First-principles data

formula	space group	case	functional	remark	result
3C-silicon carbide	-	C-site Ge (Ge_{C}), defect charge +2, spin moment 2 μ_B, phonon-electron scattering not included	HSE06 (partly with r²SCAN force constants) + T-matrix and Boltzmann transport	the same calculation in r2SCAN missed its lab check on dopants that give free carriers; the defect's scattering is probably a little low; leaves out scattering by the defect's spin or reorientation; may not be converged in the phonon mesh; rough, as its electronic state depends on the k-points	defect concentration for a 10% reduction in lattice thermal conductivity at room temperature 1.5e+18 cm^-3; defect concentration for a 50% reduction in lattice thermal conductivity at room temperature 3.7e+19 cm^-3
zinc-blende GeSi	F-43m	Pt on Si's site, ordered model, neutral	r²SCAN + T-matrix and Boltzmann transport	this method missed its lab check; may not be converged in the phonon mesh; rough, as its electronic state depends on the k-points; the real, disordered material conducts heat much less well; rough, as an atom is too loosely held to be harmonic	defect concentration for a 10% reduction in lattice thermal conductivity at room temperature 3.7e+17 cm^-3; defect concentration for a 50% reduction in lattice thermal conductivity at room temperature 7.6e+18 cm^-3
indium gallium zinc oxide (ZnInGaO4)	R3m, rhombohedral	Zn vacancy, ordered approximant, -2 charged defect, excl. free-carrier scattering, directional avg.	r²SCAN + T-matrix and Boltzmann transport	this method missed its lab check on dopants that give free carriers; the defect's scattering is probably a little low; the real, disordered material conducts heat much less well; a lower structure may have been missed; this charge state may not be the stable one	defect concentration for a 10% reduction in lattice thermal conductivity at room temperature 2.6e+19 cm^-3; defect concentration for a 50% reduction in lattice thermal conductivity at room temperature 4.7e+20 cm^-3
sapphire (aluminum oxide)	-	O-site F (F_{O}), q = +1, w/o free-carrier scattering, directional avg.	PBEsol (partly with r²SCAN force constants) + T-matrix and Boltzmann transport	the same calculation in r2SCAN missed its lab check on dopants that give free carriers; the defect's scattering is probably a little low	defect concentration for a 10% reduction in lattice thermal conductivity at room temperature 1.7e+20 cm^-3
cubic BAs	F-43m	H on As's site, neutral, H relaxed off the site	HSE06 (partly with r²SCAN force constants) + T-matrix and Boltzmann transport	the same calculation in r2SCAN missed its lab check; from a small supercell, whose images affect the defect strongly	defect concentration for a 10% reduction in lattice thermal conductivity at room temperature 2.7e+17 cm^-3; defect concentration for a 50% reduction in lattice thermal conductivity at room temperature 2.7e+18 cm^-3
bixbyite indium(III) oxide	-	Zn interstitial defect (Zn_{i}), charge state +2, free-carrier scattering neglected	PBEsol (partly with r²SCAN force constants) + T-matrix and Boltzmann transport	the same calculation in r2SCAN missed its lab check on dopants that give free carriers; the defect's scattering is probably a little low	defect concentration for a 10% reduction in lattice thermal conductivity at room temperature 1.4e+19 cm^-3; defect concentration for a 50% reduction in lattice thermal conductivity at room temperature 2.9e+20 cm^-3
wurtzite GaN	P63mc	Sb on Ga's site, charge +2, no free-carrier scattering, averaged over directions	PBEsol (partly with r²SCAN force constants) + T-matrix and Boltzmann transport	the same calculation in r2SCAN missed its lab check on dopants that give free carriers; the defect's scattering is probably a little low	defect concentration for a 10% reduction in lattice thermal conductivity at room temperature 1.5e+19 cm^-3; defect concentration for a 50% reduction in lattice thermal conductivity at room temperature 2.1e+20 cm^-3
diamond (carbon)	-	O at a substitutional site (O_{C}), q = +1, 1 unpaired spin, without phonon-carrier scattering	r²SCAN + T-matrix and Boltzmann transport	this method missed its lab check on dopants that give free carriers; leaves out scattering by the defect's spin or reorientation	defect concentration for a 10% reduction in lattice thermal conductivity at room temperature 2.7e+18 cm^-3; defect concentration for a 50% reduction in lattice thermal conductivity at room temperature 4.2e+19 cm^-3
magnesium oxide (MgO)	-	O vacancy, charge state +2, free-carrier scattering neglected	HSE06 (partly with r²SCAN force constants) + T-matrix and Boltzmann transport	the same calculation in r2SCAN missed its lab check on dopants that give free carriers; the defect's scattering is probably a little low; a lower structure may have been missed; this charge state may not be the stable one	defect concentration for a 10% reduction in lattice thermal conductivity at room temperature 3.8e+19 cm^-3; defect concentration for a 50% reduction in lattice thermal conductivity at room temperature 5.7e+20 cm^-3
gallium arsenide (GaAs)	-	Ga-site Y (Y_{Ga}), uncharged	r²SCAN + T-matrix and Boltzmann transport	this method missed its lab check	defect concentration for a 10% reduction in lattice thermal conductivity at room temperature 4e+18 cm^-3; defect concentration for a 50% reduction in lattice thermal conductivity at room temperature 1e+20 cm^-3
zinc-blende boron phosphide	-	B-site Sb (Sb_{B}), q = +1, 1 unpaired spin, without phonon-carrier scattering	r²SCAN + T-matrix and Boltzmann transport	this method missed its lab check on dopants that give free carriers; leaves out scattering by the defect's spin or reorientation	defect concentration for a 10% reduction in lattice thermal conductivity at room temperature 1.6e+18 cm^-3; defect concentration for a 50% reduction in lattice thermal conductivity at room temperature 2.9e+19 cm^-3
indium arsenide (InAs)	-	In-site Zn (Zn_{In}), charge state -1, free-carrier scattering neglected	PBEsol (partly with r²SCAN force constants) + T-matrix and Boltzmann transport	the same calculation in r2SCAN missed its lab check on dopants that give free carriers; the defect's scattering is probably a little low; the change in the bonds probably reaches beyond the atoms calculated; the host's gap nearly or wholly closes in this functional	defect concentration for a 10% reduction in lattice thermal conductivity at room temperature 5.2e+19 cm^-3
gallium phosphide (GaP)	-	H interstitial defect (H_{i}), charge state +1, free-carrier scattering neglected	PBEsol (partly with r²SCAN force constants) + T-matrix and Boltzmann transport	the same calculation in r2SCAN missed its lab check on dopants that give free carriers; the defect's scattering is probably a little low; rough, as an atom is too loosely held to be harmonic	defect concentration for a 10% reduction in lattice thermal conductivity at room temperature 9.9e+17 cm^-3; defect concentration for a 50% reduction in lattice thermal conductivity at room temperature 2.4e+19 cm^-3
silicon (Si)	-	Mo interstitial defect (Mo_{i}), uncharged	r²SCAN + T-matrix and Boltzmann transport	this method missed its lab check	defect concentration for a 10% reduction in lattice thermal conductivity at room temperature 4.5e+18 cm^-3; defect concentration for a 50% reduction in lattice thermal conductivity at room temperature 6.3e+19 cm^-3
wurtzite ZnO	P63mc	Sb on Zn's site, charge +1, no free-carrier scattering, averaged over directions	r²SCAN + T-matrix and Boltzmann transport	this method missed its lab check on dopants that give free carriers; the defect's scattering is probably a little low	defect concentration for a 10% reduction in lattice thermal conductivity at room temperature 3.8e+18 cm^-3; defect concentration for a 50% reduction in lattice thermal conductivity at room temperature 8e+19 cm^-3
diamond-cubic Ge	Fd-3m	Zn on Ge's site, charge -2, no free-carrier scattering	r²SCAN + T-matrix and Boltzmann transport	this method missed its lab check on dopants that give free carriers	defect concentration for a 10% reduction in lattice thermal conductivity at room temperature 3e+19 cm^-3; defect concentration for a 50% reduction in lattice thermal conductivity at room temperature 5.8e+20 cm^-3
aluminum arsenide (AlAs)	-	Al-site Ta (Ta_{Al}), charge state 0, 2 unpaired spins	r²SCAN + T-matrix and Boltzmann transport	this method missed its lab check; leaves out scattering by the defect's spin or reorientation	defect concentration for a 10% reduction in lattice thermal conductivity at room temperature 1.8e+18 cm^-3; defect concentration for a 50% reduction in lattice thermal conductivity at room temperature 3e+19 cm^-3
B3 aluminum phosphide	-	Al-site Si (Si_{Al}), charge state +1, free-carrier scattering neglected	r²SCAN + T-matrix and Boltzmann transport	this method missed its lab check on dopants that give free carriers; the defect's scattering is probably a little low	defect concentration for a 10% reduction in lattice thermal conductivity at room temperature 5.6e+19 cm^-3
wurtzite AlN	P63mc	Br on N's site, charge +2, no free-carrier scattering, averaged over directions	r²SCAN + T-matrix and Boltzmann transport	this method missed its lab check on dopants that give free carriers; the defect's scattering is probably a little low	defect concentration for a 10% reduction in lattice thermal conductivity at room temperature 2.7e+18 cm^-3; defect concentration for a 50% reduction in lattice thermal conductivity at room temperature 4.6e+19 cm^-3
alpha-gallium(III) oxide	-	Ga-site Sb (Sb_{Ga}), q = +2, w/o free-carrier scattering, directional avg.	r²SCAN + T-matrix and Boltzmann transport	this method missed its lab check on dopants that give free carriers; the defect's scattering is probably a little low	defect concentration for a 10% reduction in lattice thermal conductivity at room temperature 1.6e+20 cm^-3
rutile tin dioxide	-	Sn-site Na (Na_{Sn}), q = -3, w/o free-carrier scattering, directional avg.	PBEsol (partly with r²SCAN force constants) + T-matrix and Boltzmann transport	the same calculation in r2SCAN missed its lab check on dopants that give free carriers; the defect's scattering is probably a little low; the change in the bonds probably reaches beyond the atoms calculated	defect concentration for a 10% reduction in lattice thermal conductivity at room temperature 2.1e+19 cm^-3; defect concentration for a 50% reduction in lattice thermal conductivity at room temperature 3.1e+20 cm^-3
wurtzite beryllium oxide	P6_3mc, hexagonal	H interstitial defect (H_{i}), q = +1, w/o free-carrier scattering, directional avg.	PBEsol (partly with r²SCAN force constants) + T-matrix and Boltzmann transport	the same calculation in r2SCAN missed its lab check on dopants that give free carriers; the defect's scattering is probably a little low; rough, as an atom is too loosely held to be harmonic	defect concentration for a 10% reduction in lattice thermal conductivity at room temperature 5.5e+18 cm^-3; defect concentration for a 50% reduction in lattice thermal conductivity at room temperature 8.6e+19 cm^-3
beta-silicon nitride	-	Si-site Ge (Ge_{Si}), defect charge q = 0, orientation-averaged	HSE06 (partly with r²SCAN force constants) + T-matrix and Boltzmann transport	the same calculation in r2SCAN missed its lab check; this method makes the pure crystal's conductivity far too high; a defect's relative effect may be much too large	defect concentration for a 10% reduction in lattice thermal conductivity at room temperature 7.5e+18 cm^-3; defect concentration for a 50% reduction in lattice thermal conductivity at room temperature 1.2e+20 cm^-3
m-hafnia	-	Hf-site Mo (Mo_{Hf}), q = +2, w/o free-carrier scattering, directional avg.	HSE06 (partly with r²SCAN force constants) + T-matrix and Boltzmann transport	the same calculation in r2SCAN missed its lab check on dopants that give free carriers; the defect's scattering is probably a little low; the host's anharmonic force constants fit less well than usual	defect concentration for a 10% reduction in lattice thermal conductivity at room temperature 7.9e+19 cm^-3
BN	F-43m	Na on B's site, charge +1, 3 unpaired electrons, no free-carrier scattering	HSE06 (partly with r²SCAN force constants) + T-matrix and Boltzmann transport	the same calculation in r2SCAN missed its lab check on dopants that give free carriers; the defect's scattering is probably a little low; leaves out scattering by the defect's spin or reorientation; from a small supercell, whose images affect the defect strongly	defect concentration for a 10% reduction in lattice thermal conductivity at room temperature 3.2e+18 cm^-3; defect concentration for a 50% reduction in lattice thermal conductivity at room temperature 5.7e+19 cm^-3